Computed values

| Formula | Symmetry | Functional | Remark | Mixing energy relative to Y2CSe and La2CSe in the R-3m structure [meV atom⁻¹] |
|---|---|---|---|---|
| LaY5C3Se3 | Cm, #8 | DFT (LDA) | doubtful: it includes the strain energy of another functional's geometry | 18.43 |
| La4Y2C3Se3 | C2/m, #12 | DFT (LDA) | doubtful: it includes the strain energy of another functional's geometry | 27.23 |
| La5YC3Se3 | Cm | r2SCAN+SOC | doubtful: it includes the strain energy of another functional's geometry | 14.15 |